Relaxed structures from a DFT study of V on Si's site at the Si core of the 30° Shockley partial in SiC (F-43m)

They can include metastable forms and reference structures, such as a clean host or a free molecule. Learned potentials proposed many of the starting structures, and made any amorphous part.

The defect in the perfect supercell (C288Si287V, net moment 1 μB), relaxed in r2SCAN:
576
Lattice="16.0065 -15.0911 0 16.0065 15.0911 0 0 0 12.3218" pbc="T T T"
C 16.007 -13.205 0
Si 17.785 -12.576 0
C 12.449 -10.688 0
C 17.784 -10.69 0.001
Si 14.228 -10.06 0
Si 19.562 -10.063 0.001
C 8.892 -8.174 0
C 14.227 -8.174 0
C 19.56 -8.176 0.002
Si 10.671 -7.545 0
Si 16.005 -7.546 0.001
Si 21.338 -7.548 0.003
C 10.671 -5.659 0
C 16.005 -5.66 0.001
C 21.326 -5.661 0.011
Si 7.114 -5.03 0
Si 12.449 -5.031 0.001
Si 17.783 -5.031 0.002
Si 23.103 -5.03 0.015
C 7.114 -3.144 0
C 12.45 -3.145 0.001
C 17.784 -3.144 0.001
C 23.119 -3.143 0.001
C 28.458 -3.144 -0.001
Si 3.558 -2.515 0
Si 8.893 -2.516 0
Si 14.228 -2.516 0.001
Si 19.563 -2.515 0.001
Si 24.897 -2.51 0.001
C 3.557 -0.629 0
C 8.893 -0.63 0.001
C 14.228 -0.63 0.001
C 19.563 -0.629 0
C 24.897 -0.622 0.001
C 30.236 -0.628 -0.001
Si 0.001 0 0
Si 5.336 -0.001 0
Si 10.671 -0.001 0.001
Si 16.007 0 0.001
Si 21.342 0.001 -0.001
C 5.335 1.884 0.001
C 10.671 1.885 0.001
C 16.007 1.886 0
C 21.342 1.887 -0.001
C 26.678 1.889 -0.001
Si 7.114 2.512 0.001
Si 12.45 2.513 0.001
Si 17.785 2.515 0
Si 23.12 2.517 -0.001
Si 28.457 2.517 -0.001
C 7.113 4.397 0.002
C 12.45 4.399 0.001
C 17.785 4.401 0
C 23.12 4.403 -0.001
Si 8.891 5.024 0.003
Si 14.228 5.029 0
Si 19.564 5.031 -0.001
Si 24.899 5.032 -0.001
C 8.891 6.908 0.004
C 14.228 6.916 0
C 19.564 6.917 -0.001
Si 10.674 7.525 0.009
Si 16.007 7.545 0
Si 21.342 7.546 -0.001
C 16.009 9.432 0
C 21.343 9.432 -0.001
Si 12.455 10.06 0.002
Si 17.787 10.061 -0.001
C 17.786 11.947 -0.001
Si 14.231 12.577 0
C 10.694 9.396 0.068
Si 15.117 -12.576 1.54
C 15.117 -10.69 1.54
C 20.452 -10.69 1.541
Si 11.56 -10.06 1.54
Si 16.895 -10.061 1.541
C 11.56 -8.174 1.54
C 16.894 -8.175 1.542
C 22.23 -8.176 1.542
Si 8.003 -7.545 1.54
Si 13.338 -7.546 1.541
Si 18.672 -7.546 1.542
C 8.004 -5.659 1.54
C 13.338 -5.659 1.541
C 18.668 -5.66 1.544
C 24.005 -5.66 1.548
Si 9.782 -5.03 1.54
Si 15.116 -5.031 1.541
Si 20.444 -5.031 1.547
C 4.447 -3.144 1.54
C 9.782 -3.144 1.541
C 15.117 -3.144 1.541
C 20.451 -3.144 1.542
C 25.787 -3.143 1.539
Si 6.225 -2.516 1.54
Si 11.56 -2.516 1.541
Si 16.895 -2.515 1.541
Si 22.229 -2.513 1.542
Si 27.567 -2.515 1.538
C 0.89 -0.629 1.54
C 6.225 -0.63 1.541
C 11.561 -0.63 1.541
C 16.896 -0.629 1.541
C 22.23 -0.627 1.54
C 27.567 -0.629 1.538
Si 2.668 0 1.54
Si 8.004 -0.002 1.541
Si 13.339 -0.001 1.541
Si 18.674 0 1.54
Si 24.008 0.004 1.54
Si 29.346 0 1.539
C 2.668 1.886 1.54
C 8.003 1.884 1.542
C 13.339 1.884 1.541
C 18.674 1.886 1.54
C 24.009 1.89 1.54
C 29.345 1.887 1.539
Si 4.446 2.514 1.541
Si 9.782 2.512 1.542
Si 15.117 2.514 1.541
Si 20.453 2.516 1.54
Si 25.788 2.517 1.539
C 9.782 4.397 1.543
C 15.118 4.401 1.54
C 20.453 4.402 1.539
C 25.788 4.403 1.54
Si 6.224 5.029 1.542
Si 11.562 5.021 1.545
Si 16.896 5.03 1.54
Si 22.231 5.032 1.539
C 11.564 6.901 1.55
C 16.896 6.916 1.54
C 22.231 6.918 1.54
Si 8.002 7.544 1.543
Si 13.339 7.542 1.542
Si 18.675 7.546 1.54
C 13.345 9.43 1.543
C 18.676 9.432 1.54
Si 15.121 10.06 1.541
Si 20.454 10.061 1.54
C 15.119 11.947 1.54
Si 16.897 12.576 1.54
Si 25.784 -5.03 1.557
C 16.006 -13.205 3.08
Si 17.785 -12.576 3.081
C 12.449 -10.689 3.08
C 17.785 -10.69 3.081
Si 14.227 -10.061 3.081
Si 19.563 -10.061 3.081
C 8.892 -8.174 3.08
C 14.227 -8.175 3.081
C 19.562 -8.175 3.082
Si 10.671 -7.545 3.08
Si 16.005 -7.546 3.082
Si 21.34 -7.546 3.083
C 10.671 -5.659 3.081
C 16.004 -5.66 3.082
C 21.338 -5.659 3.084
Si 7.115 -5.03 3.08
Si 12.449 -5.031 3.081
Si 17.781 -5.03 3.083
Si 23.116 -5.03 3.086
C 7.115 -3.144 3.08
C 12.45 -3.145 3.081
C 17.784 -3.144 3.082
C 23.119 -3.143 3.081
C 28.456 -3.145 3.079
Si 3.558 -2.515 3.08
Si 8.893 -2.516 3.081
Si 14.228 -2.516 3.081
Si 19.562 -2.514 3.082
Si 24.897 -2.513 3.079
C 3.558 -0.629 3.08
C 8.893 -0.63 3.081
C 14.228 -0.63 3.081
C 19.562 -0.628 3.081
C 24.898 -0.626 3.079
C 30.235 -0.629 3.079
Si 0 0 3.08
Si 5.336 0 3.081
Si 10.672 -0.002 3.081
Si 16.006 0 3.081
Si 21.341 0.001 3.08
Si 26.677 0.001 3.079
C 5.336 1.886 3.081
C 10.672 1.884 3.082
C 16.007 1.886 3.081
C 21.341 1.888 3.08
C 26.677 1.887 3.079
Si 7.114 2.514 3.081
Si 12.451 2.511 3.083
Si 17.785 2.515 3.08
Si 23.119 2.518 3.079
Si 28.456 2.515 3.08
C 7.114 4.401 3.082
C 12.452 4.395 3.084
C 17.785 4.401 3.08
C 23.12 4.404 3.08
Si 8.893 5.029 3.082
Si 14.229 5.028 3.081
Si 19.564 5.031 3.08
Si 24.898 5.031 3.08
C 8.893 6.916 3.083
C 14.23 6.915 3.081
C 19.564 6.917 3.079
Si 10.672 7.543 3.084
Si 16.008 7.545 3.08
Si 21.342 7.546 3.08
C 10.67 9.43 3.092
C 16.01 9.431 3.08
C 21.343 9.432 3.08
Si 12.45 10.06 3.081
Si 17.788 10.061 3.08
C 17.787 11.947 3.08
Si 14.228 12.575 3.079
Si 15.117 -12.576 4.62
C 15.117 -10.69 4.621
C 20.453 -10.69 4.622
Si 11.56 -10.06 4.62
Si 16.895 -10.061 4.621
C 11.56 -8.174 4.621
C 16.895 -8.175 4.622
C 22.231 -8.174 4.623
Si 8.003 -7.545 4.62
Si 13.338 -7.546 4.621
Si 18.673 -7.546 4.622
C 8.004 -5.659 4.62
C 13.337 -5.66 4.622
C 18.672 -5.659 4.623
C 24.008 -5.659 4.624
Si 9.782 -5.03 4.621
Si 15.115 -5.031 4.622
Si 20.45 -5.03 4.623
Si 25.787 -5.029 4.621
C 4.448 -3.144 4.62
C 9.782 -3.144 4.621
C 15.117 -3.144 4.622
C 20.451 -3.143 4.622
C 25.787 -3.142 4.618
Si 6.226 -2.515 4.621
Si 11.56 -2.516 4.621
Si 16.895 -2.515 4.622
Si 22.229 -2.514 4.621
Si 27.566 -2.515 4.619
C 0.89 -0.629 4.62
C 6.226 -0.629 4.621
C 11.561 -0.63 4.622
C 16.895 -0.629 4.621
C 22.23 -0.627 4.62
C 27.567 -0.628 4.619
Si 2.668 0 4.62
Si 8.004 0 4.621
Si 13.34 -0.002 4.622
Si 18.673 0 4.621
Si 24.008 0.003 4.618
Si 29.345 0 4.62
C 2.668 1.886 4.621
C 8.004 1.886 4.622
C 13.34 1.883 4.622
C 18.674 1.887 4.621
C 24.009 1.889 4.619
C 29.345 1.887 4.62
Si 4.447 2.515 4.621
Si 9.783 2.514 4.622
Si 15.118 2.514 4.621
Si 20.452 2.516 4.62
Si 25.788 2.516 4.619
C 9.783 4.401 4.622
C 15.119 4.4 4.621
C 20.453 4.403 4.62
C 25.788 4.403 4.62
Si 6.225 5.03 4.622
Si 11.562 5.028 4.622
Si 16.897 5.03 4.62
Si 22.231 5.032 4.62
C 11.562 6.915 4.622
C 16.898 6.916 4.62
C 22.231 6.918 4.62
Si 8.003 7.546 4.623
Si 13.341 7.544 4.621
Si 18.676 7.546 4.62
C 13.342 9.431 4.619
C 18.678 9.432 4.619
Si 15.12 10.06 4.619
Si 20.455 10.061 4.62
C 15.118 11.947 4.619
Si 16.897 12.576 4.62
C 16.007 -13.204 6.161
Si 17.785 -12.576 6.161
C 12.449 -10.689 6.16
C 17.785 -10.69 6.161
Si 14.228 -10.061 6.161
Si 19.563 -10.061 6.162
C 8.892 -8.173 6.16
C 14.227 -8.174 6.161
C 19.563 -8.174 6.162
Si 10.671 -7.545 6.161
Si 16.006 -7.546 6.162
Si 21.341 -7.546 6.163
C 10.671 -5.659 6.161
C 16.005 -5.659 6.162
C 21.34 -5.659 6.163
Si 7.115 -5.03 6.161
Si 12.449 -5.031 6.162
Si 17.782 -5.03 6.162
Si 23.117 -5.03 6.162
C 7.115 -3.144 6.161
C 12.45 -3.145 6.162
C 17.784 -3.144 6.162
C 23.119 -3.143 6.161
C 28.457 -3.143 6.159
Si 3.559 -2.515 6.16
Si 8.893 -2.516 6.161
Si 14.228 -2.516 6.162
Si 19.562 -2.515 6.161
Si 24.898 -2.511 6.156
C 3.558 -0.628 6.16
C 8.893 -0.629 6.161
C 14.229 -0.63 6.162
C 19.562 -0.628 6.161
C 24.898 -0.625 6.157
C 30.235 -0.628 6.16
Si 0.001 0 6.16
Si 5.337 0 6.161
Si 10.672 -0.001 6.162
Si 16.007 0 6.162
Si 21.341 0.001 6.16
Si 26.677 0.002 6.159
C 5.336 1.886 6.161
C 10.672 1.885 6.162
C 16.007 1.886 6.162
C 21.341 1.888 6.16
C 26.677 1.888 6.16
Si 7.115 2.515 6.162
Si 12.451 2.513 6.162
Si 17.785 2.515 6.161
Si 23.119 2.519 6.158
Si 28.456 2.516 6.16
C 7.115 4.402 6.162
C 12.451 4.399 6.161
C 17.785 4.401 6.161
C 23.12 4.404 6.159
Si 8.893 5.03 6.162
Si 14.229 5.029 6.161
Si 19.564 5.031 6.16
Si 24.898 5.032 6.16
C 8.893 6.917 6.163
C 14.23 6.916 6.16
C 19.564 6.917 6.16
Si 10.672 7.546 6.16
Si 16.009 7.545 6.16
Si 21.342 7.546 6.16
C 10.672 9.433 6.15
C 16.013 9.432 6.157
C 21.343 9.432 6.16
Si 12.452 10.061 6.158
Si 17.789 10.061 6.159
C 17.788 11.947 6.16
Si 14.23 12.576 6.159
Si 15.118 -12.575 7.701
C 15.117 -10.689 7.701
C 20.453 -10.69 7.702
Si 11.56 -10.06 7.701
Si 16.895 -10.061 7.702
C 11.56 -8.174 7.701
C 16.895 -8.175 7.702
C 22.231 -8.174 7.704
Si 8.003 -7.545 7.701
Si 13.338 -7.545 7.701
Si 18.673 -7.546 7.702
C 8.004 -5.659 7.701
C 13.338 -5.659 7.702
C 18.671 -5.659 7.702
C 24.008 -5.659 7.702
Si 9.782 -5.03 7.701
Si 15.116 -5.031 7.702
Si 20.448 -5.03 7.701
Si 25.786 -5.026 7.684
C 4.447 -3.144 7.701
C 9.782 -3.144 7.702
C 15.117 -3.144 7.702
C 20.451 -3.144 7.701
C 25.787 -3.139 7.694
Si 6.226 -2.515 7.701
Si 11.56 -2.516 7.702
Si 16.895 -2.515 7.702
Si 22.229 -2.514 7.7
Si 27.568 -2.513 7.699
C 0.891 -0.628 7.7
C 6.226 -0.629 7.701
C 11.561 -0.63 7.702
C 16.896 -0.629 7.702
C 22.23 -0.627 7.699
C 27.567 -0.627 7.699
Si 2.669 0 7.701
Si 8.004 -0.001 7.702
Si 13.339 -0.001 7.702
Si 18.674 0 7.702
Si 24.007 0.009 7.694
Si 29.346 0.001 7.7
C 2.669 1.887 7.701
C 8.004 1.885 7.702
C 13.34 1.885 7.702
C 18.674 1.887 7.701
C 24.008 1.893 7.697
C 29.346 1.888 7.7
Si 4.447 2.515 7.702
Si 9.783 2.514 7.702
Si 15.118 2.515 7.702
Si 20.453 2.516 7.701
Si 25.788 2.518 7.699
C 9.783 4.4 7.702
C 15.118 4.401 7.702
C 20.453 4.402 7.701
C 25.788 4.404 7.7
Si 6.225 5.03 7.703
Si 11.562 5.027 7.701
Si 16.896 5.03 7.701
Si 22.231 5.032 7.7
C 11.564 6.912 7.698
C 16.897 6.917 7.701
C 22.231 6.918 7.701
Si 8.003 7.546 7.703
Si 13.342 7.546 7.7
Si 18.675 7.546 7.701
C 13.355 9.433 7.692
C 18.676 9.432 7.7
Si 15.127 10.062 7.696
Si 20.454 10.061 7.701
C 15.122 11.949 7.699
Si 16.899 12.577 7.7
C 16.008 -13.204 9.241
Si 17.786 -12.576 9.241
C 12.45 -10.688 9.241
C 17.784 -10.69 9.242
Si 14.228 -10.06 9.241
Si 19.563 -10.062 9.242
C 8.892 -8.173 9.241
C 14.227 -8.174 9.242
C 19.561 -8.175 9.243
Si 10.671 -7.545 9.241
Si 16.006 -7.545 9.242
Si 21.34 -7.548 9.244
C 10.671 -5.659 9.242
C 16.005 -5.659 9.242
C 21.335 -5.66 9.241
Si 7.114 -5.03 9.241
Si 12.449 -5.03 9.242
Si 17.783 -5.031 9.243
Si 23.115 -5.03 9.24
C 7.115 -3.144 9.241
C 12.45 -3.144 9.242
C 17.785 -3.144 9.242
C 23.119 -3.143 9.24
C 28.464 -3.139 9.238
Si 3.558 -2.515 9.241
Si 8.893 -2.516 9.242
Si 14.228 -2.516 9.242
Si 19.563 -2.515 9.242
Si 24.893 -2.499 9.227
C 3.558 -0.629 9.241
C 8.893 -0.63 9.242
C 14.228 -0.63 9.242
C 19.564 -0.629 9.242
C 24.895 -0.613 9.23
C 30.238 -0.626 9.24
Si 0.003 0.002 9.24
Si 5.336 -0.001 9.242
Si 10.671 -0.001 9.242
Si 16.007 0 9.242
Si 21.342 0.001 9.241
Si 26.678 0.005 9.238
C 5.336 1.885 9.242
C 10.672 1.885 9.242
C 16.007 1.886 9.242
C 21.342 1.887 9.241
C 26.678 1.891 9.24
Si 7.114 2.513 9.242
Si 12.45 2.513 9.242
Si 17.785 2.515 9.242
Si 23.12 2.518 9.24
Si 28.457 2.518 9.241
C 7.114 4.399 9.243
C 12.451 4.399 9.242
C 17.785 4.402 9.241
C 23.12 4.404 9.241
Si 8.893 5.027 9.242
Si 14.229 5.03 9.242
Si 19.564 5.031 9.241
Si 24.899 5.032 9.241
C 8.893 6.915 9.242
C 14.229 6.917 9.241
C 19.564 6.917 9.241
Si 10.673 7.541 9.24
Si 16.008 7.546 9.241
Si 21.342 7.546 9.241
C 10.713 9.422 9.174
C 16.009 9.432 9.24
C 21.343 9.432 9.241
Si 12.47 10.064 9.232
Si 17.787 10.061 9.241
C 17.787 11.947 9.241
Si 14.234 12.579 9.238
Si 15.119 -12.573 10.781
C 15.118 -10.688 10.782
C 20.449 -10.695 10.783
Si 11.56 -10.06 10.781
Si 16.896 -10.06 10.782
C 11.56 -8.174 10.781
C 16.895 -8.174 10.783
C 22.221 -8.189 10.785
Si 8.003 -7.545 10.781
Si 13.338 -7.545 10.782
Si 18.673 -7.546 10.783
C 8.004 -5.659 10.781
C 13.338 -5.659 10.782
C 18.672 -5.66 10.783
C 23.936 -5.694 10.799
Si 9.782 -5.03 10.782
Si 15.116 -5.031 10.783
Si 20.45 -5.031 10.785
V 25.788 -5.03 10.782
C 4.447 -3.144 10.781
C 9.782 -3.144 10.782
C 15.117 -3.144 10.783
C 20.453 -3.144 10.783
C 25.797 -3.063 10.765
Si 6.225 -2.516 10.782
Si 11.56 -2.516 10.782
Si 16.895 -2.515 10.783
Si 22.231 -2.515 10.782
Si 27.582 -2.5 10.779
C 0.89 -0.629 10.781
C 6.225 -0.629 10.782
C 11.561 -0.63 10.782
C 16.896 -0.629 10.782
C 22.232 -0.628 10.781
C 27.577 -0.614 10.778
Si 2.668 -0.001 10.781
Si 8.004 -0.001 10.782
Si 13.339 -0.001 10.782
Si 18.674 0 10.782
Si 24.009 0.004 10.778
Si 29.352 0.008 10.78
C 2.667 1.885 10.782
C 8.003 1.885 10.783
C 13.339 1.885 10.782
C 18.674 1.886 10.781
C 24.009 1.889 10.78
C 29.349 1.892 10.781
Si 4.445 2.512 10.782
Si 9.782 2.513 10.783
Si 15.117 2.515 10.782
Si 20.453 2.516 10.781
Si 25.788 2.517 10.78
C 9.782 4.399 10.783
C 15.117 4.401 10.782
C 20.453 4.402 10.781
C 25.788 4.403 10.781
Si 6.22 5.022 10.784
Si 11.561 5.027 10.782
Si 16.896 5.03 10.781
Si 22.231 5.032 10.781
C 11.561 6.914 10.782
C 16.896 6.917 10.781
C 22.231 6.918 10.781
Si 7.994 7.527 10.785
Si 13.339 7.545 10.782
Si 18.675 7.546 10.781
C 13.342 9.432 10.781
C 18.676 9.432 10.781
Si 15.121 10.061 10.781
Si 20.454 10.061 10.781
C 15.119 11.948 10.78
Si 16.898 12.576 10.781
Si 26.679 0.003 12.319
